Within r2SCAN+rVV10, KMoBr4 [No. 63] is found to have a maximum local moment m_max of 2.11 μ_B, a magnetization of 0.00 T and a ferromagnetic stabilization energy relative to the lowest competing magnetic order of -43 meV per magnetic atom.
FeRh3PdAl3 [No. 166] was studied in DFT-r2SCAN, where its maximum local moment m_max equals 3.29 μ_B, its magnetization equals 0.00 T, its spin polarization ratio at the Fermi energy (absolute value) equals 0.0 % and its ferromagnetic stabilization energy relative to the lowest competing magnetic order equals -58.7 meV per magnetic atom.
Within r2SCAN+rVV10, MoSiTe3 [R-3] is found to have a maximum local moment m_max of 2.19 μ_B, a magnetization of 0.00 T and a ferromagnetic stabilization energy relative to the lowest competing magnetic order of -111 meV per magnetic atom.
Within DFT-r2SCAN, Fe3ZrN4 [No. 221] is found to have a maximum local moment m_max of 3.57 μ_B, a magnetization of 0.00 T, a spin polarization ratio at the Fermi energy (absolute value) of 0.0 % and a ferromagnetic stabilization energy relative to the lowest competing magnetic order of -81 meV per magnetic atom.
Within DFT-r2SCAN, ThMnRhP2 [No. 131] is found to have a maximum local moment m_max of 3.44 μ_B, a magnetization of 0.00 T, a spin polarization ratio at the Fermi energy (absolute value) of 0.0 % and a ferromagnetic stabilization energy relative to the lowest competing magnetic order of -89 meV per magnetic atom.
Within DFT-r2SCAN, YbMnB4 [P4/mmm] is found to have a maximum local moment m_max of 2.62 μ_B, a magnetization of 0.00 T, a spin polarization ratio at the Fermi energy (absolute value) of 0.0 % and a ferromagnetic stabilization energy relative to the lowest competing magnetic order of -110 meV per magnetic atom.
Within r2SCAN+rVV10, VReCl6 [No. 157] is found to have a maximum local moment m_max of 2.05 μ_B, a magnetization of 0.00 T and a ferromagnetic stabilization energy relative to the lowest competing magnetic order of -97 meV per magnetic atom.
Mn3OsN [No. 221] was studied in DFT-r2SCAN, where its maximum local moment m_max equals 2.95 μ_B, its magnetization equals 0.00 T, its spin polarization ratio at the Fermi energy (absolute value) equals 0.0 % and its ferromagnetic stabilization energy relative to the lowest competing magnetic order equals -212.3 meV per magnetic atom.
Within DFT-PBE, MnAu [No. 123] is found to have a maximum local moment m_max of 3.92 μ_B, a magnetization of 0.00 T, a spin polarization ratio at the Fermi energy (absolute value) of 0.0 % and a ferromagnetic stabilization energy relative to the lowest competing magnetic order of -123.1 meV per magnetic atom. Measurements on it find an ordered moment of 4.6 μB (CsCl type, tetragonally distorted at room temperature, for Mn, extrapolated to 0 K).
Within r2SCAN+U, CrNbF6 [No. 2] is found to have a maximum local moment m_max of 3.13 μ_B, a magnetization of 0.50 T and a ferromagnetic stabilization energy relative to the lowest competing magnetic order of 4 meV per magnetic atom.
KCo2Sb2 [No. 139] was studied in DFT-r2SCAN, where its maximum local moment m_max equals 1.61 μ_B, its magnetization equals 0.00 T, its spin polarization ratio at the Fermi energy (absolute value) equals 0.0 % and its ferromagnetic stabilization energy relative to the lowest competing magnetic order equals -66 meV per magnetic atom.
Within r2SCAN+U+rVV10, FeF3·2H2O [No. 12] is found to have a maximum local moment m_max of 4.06 μ_B, a magnetization of 0.00 T and a ferromagnetic stabilization energy relative to the lowest competing magnetic order of -65 meV per magnetic atom.